First-principles data

Compound; System; Theory; Remark; Quadrupole coupling C_Q of ¹⁷O [MHz]
InGaZnO4 quenched into the amorphous state at 3 K ps⁻¹; "O atom (bonded to 1 In, 1 Ga and 2 Zn; 2.82 Å from the defect) (the lower in coupling of 2 such) at an O vacancy holding one H (charge -1; as H on metal; the missing O was bonded to 1 In, 1 Ga and 2 Zn; nearest metals Ga at 1.2 Å, Ga at 1.7 Å, Ga at 2.8 Å, Zn at 3.0 Å and In at 3.3 Å)"; LAK on r2SCAN geometries; "such values missed their lab check; a learned potential made the glass; it may ionize in a larger cell; metals trap two of the electrons, and in HSE06 such forms are almost never as stable as charge +1; the sign means little, as η is near 1"; -1.23